Task: estimate the AM05 result for rhombohedral CdHgSSe (R3m).
Answer: formation energy -0.42 eV atom⁻¹

Q: What does DFT (PBEsol) give for hexagonal PdPtAu2 (P-6m2) ((2,2) superlattice)?
A: The formation energy is 0.01 eV atom⁻¹.